DFT results

Within r2SCAN+rVV10, Si2H6 adsorbed on fluorinated bixbyite In2O3(111), with 3.4 bridging F per nm² (coverage 0.56 per nm², reacted: split into 2 × SiH3 (on O), 1 Si-Si bond opened) (remark: not checked against measurements; electrons probably enter the slab's conduction band, so it's sensitive to the cell and method; other products may be lower) is found to have a reactive chemisorption energy, gas-phase reference (negative = exothermic) of -2.45 eV.